First-principles data

Compound & System & Method & Remark & Result \\
\hline
initially bare Si(100), with buckled dimers (p(2×2)), after adsorbing 8.5 I per nm² & reaction I(g) → I(surface), 1.18 nm² cell & HSE06//r2SCAN+rVV10 & r2SCAN+rVV10 missed its lab check on metals; a rebuilt layer, which a real surface needn't reach & mean reaction energy between zero coverage and this coverage -2.22 eV \\
Ge(100)-(2×1), with one Cl on each dimer atom, after replacing 6.3 Cl per nm² by F & reaction Cl(surface) + 1/2 F2(g) → F(surface) + 1/2 Cl2(g), 1.28 nm² cell & HSE06//r2SCAN+rVV10 & r2SCAN+rVV10 missed its lab check on metals & mean reaction energy between zero coverage and this coverage -1.59 eV \\
GaN(10-10):NH2,H (one NH2 per top Ga, one H per top N) + 4.1 HCl nm⁻² & reaction HCl(g) → HCl(surface, split or whole), lateral cell area of 0.99 nm² & RPBE//r2SCAN+rVV10 & not checked against measurements & mean reaction energy between zero coverage and this coverage -0.99 eV; average reaction energy from 2.0 per nm² to this coverage -0.86 eV \\
rearranged form of hydroxylated tetragonal SrTiO3(001), SrO-ended, with OH that bridge two Sr and lattice OH, after replacing 0.8 OH per nm² by F & reaction OH(surface) + HF(g) → F(surface) + H2O(g), 1.21 nm² cell & rev-vdW-DF2//r2SCAN+rVV10 & not checked against measurements & mean reaction energy between zero coverage and this coverage -0.75 eV \\